CsTl2CuBr5 in I4/mcm, tetragonal
functional: r2SCAN+rVV10
cell volume per atom: 31.6 Å³/atom

K2Be2AmF8 in R-3m, rhombohedral
functional: r²SCAN
cell volume per atom: 13.3 Å³/atom